Simulation summary

BaPt4P6 [C2/c] | DFT (r2SCAN) | 5p orbital population per Ba atom (occupied states): 5.9 | VBM-referenced center of mass of the occupied Ba 5p partial DOS: -13.00 eV | 5d orbital population per Pt atom (occupied states): 8.8 | VBM-referenced center of mass of the occupied Pt 5d partial DOS: -3.73 eV | 3p orbital population per P atom (occupied states): 3.6 | VBM-referenced center of mass of the occupied P 3p partial DOS: -3.97 eV
rhombohedral MgPd4Ga3 [#146] | DFT (r2SCAN) | 4d orbital population per Pd atom (occupied states): 9.4 | palladium 4d band centre (filled states only, Fermi level at zero): -3.37 eV | 4s orbital population per Ga atom (occupied states): 1.2 | gallium 4s band centre (filled states only, Fermi level at zero): -6.80 eV | 4p orbital population per Ga atom (occupied states): 2.2 | gallium 4p band centre (filled states only, Fermi level at zero): -3.64 eV
Cu4CoGe2S7 [C2] | DFT (r2SCAN) | 3d orbital population per Cu atom (occupied states): 9.7 | VBM-referenced center of mass of the occupied Cu 3d partial DOS: -2.13 eV | 3d orbital population per Co atom (occupied states): 7.5 | VBM-referenced center of mass of the occupied Co 3d partial DOS: -2.88 eV | 4s orbital population per Ge atom (occupied states): 1.3 | VBM-referenced center of mass of the occupied Ge 4s partial DOS: -10.80 eV
AgGaAl4 [P2/c] | DFT (r2SCAN) | 3p orbital population per Al atom (occupied states): 2.1 | aluminum 3p band centre (filled states only, Fermi level at zero): -4.43 eV
monoclinic SrNp4O12 [#12] | r2SCAN+U | 6d orbital population per Np atom (occupied states): 1.5 | VBM-referenced center of mass of the occupied Np 6d partial DOS: -3.85 eV | 5f orbital population per Np atom (occupied states): 3.6 | VBM-referenced center of mass of the occupied Np 5f partial DOS: -1.94 eV | 2p orbital population per O atom (occupied states): 4.5 | VBM-referenced center of mass of the occupied O 2p partial DOS: -2.92 eV
monoclinic ScZnSb2 [#8] | DFT (r2SCAN) | 3d orbital population per Sc atom (occupied states): 2.0 | scandium 3d band centre (filled states only, Fermi level at zero): -2.04 eV | 3d orbital population per Zn atom (occupied states): 10 | zinc 3d band centre (filled states only, Fermi level at zero): -7.54 eV | 5s orbital population per Sb atom (occupied states): 1.7 | antimony 5s band centre (filled states only, Fermi level at zero): -9.40 eV
hexagonal TiRhSi [#189] | DFT (r2SCAN) | 3d orbital population per Ti atom (occupied states): 2.9 | titanium 3d band centre (filled states only, Fermi level at zero): -2.15 eV | 4d orbital population per Rh atom (occupied states): 8.3 | rhodium 4d band centre (filled states only, Fermi level at zero): -3.47 eV | 3p orbital population per Si atom (occupied states): 3.0 | silicon 3p band centre (filled states only, Fermi level at zero): -3.81 eV
tetragonal Ti4NbSiSb2 [#140] | DFT (r2SCAN) | 5s orbital population per Sb atom (occupied states): 1.5 | antimony 5s band centre (filled states only, Fermi level at zero): -10.57 eV | 5p orbital population per Sb atom (occupied states): 3.6 | antimony 5p band centre (filled states only, Fermi level at zero): -4.01 eV
Mg3AgZn8 [P3m1] | DFT (r2SCAN) | 4d orbital population per Ag atom (occupied states): 9.9 | silver 4d band centre (filled states only, Fermi level at zero): -5.21 eV | 3d orbital population per Zn atom (occupied states): 10 | zinc 3d band centre (filled states only, Fermi level at zero): -7.97 eV
monoclinic Na2Sc(CO3)(PO4) [#11] | DFT (r2SCAN) | 2p orbital population per O atom (occupied states): 4.9 | VBM-referenced center of mass of the occupied O 2p partial DOS: -2.81 eV
rhombohedral tricalcium silicate [#160] | DFT (r2SCAN) | 3p orbital population per Si atom (occupied states): 0.9 | VBM-referenced center of mass of the occupied Si 3p partial DOS: -4.12 eV | 2p orbital population per O atom (occupied states): 5.3 | VBM-referenced center of mass of the occupied O 2p partial DOS: -2.24 eV
Ti4ZnGa11 [P4mm] | DFT (r2SCAN) | 4p orbital population per Ga atom (occupied states): 2.2 | gallium 4p band centre (filled states only, Fermi level at zero): -4.22 eV
cubic AcMn3Ga4O12 [#204] | r2SCAN+U | 6d orbital population per Ac atom (occupied states): 1.1 | VBM-referenced center of mass of the occupied Ac 6d partial DOS: -2.95 eV | 5f orbital population per Ac atom (occupied states): 0.5 | VBM-referenced center of mass of the occupied Ac 5f partial DOS: -2.79 eV | 2p orbital population per O atom (occupied states): 5.0 | VBM-referenced center of mass of the occupied O 2p partial DOS: -2.27 eV
monoclinic Ra2SrNpO6 [#14] | r2SCAN+U | 6d orbital population per Np atom (occupied states): 1.8 | VBM-referenced center of mass of the occupied Np 6d partial DOS: -2.67 eV | 5f orbital population per Np atom (occupied states): 3.6 | VBM-referenced center of mass of the occupied Np 5f partial DOS: -1.08 eV | 2p orbital population per O atom (occupied states): 4.9 | VBM-referenced center of mass of the occupied O 2p partial DOS: -1.55 eV
NaBaSeF [P4/nmm] | r2SCAN+rVV10 | 5p orbital population per Ba atom (occupied states): 6.0 | VBM-referenced center of mass of the occupied Ba 5p partial DOS: -11.72 eV | 4p orbital population per Se atom (occupied states): 5.4 | VBM-referenced center of mass of the occupied Se 4p partial DOS: -0.72 eV | 2p orbital population per F atom (occupied states): 5.8 | VBM-referenced center of mass of the occupied F 2p partial DOS: -4.20 eV
tetragonal Ni5SnTe2 [#139] | r2SCAN+rVV10 | 5s orbital population per Te atom (occupied states): 1.8 | tellurium 5s band centre (filled states only, Fermi level at zero): -12.00 eV | 5p orbital population per Te atom (occupied states): 4.3 | tellurium 5p band centre (filled states only, Fermi level at zero): -3.82 eV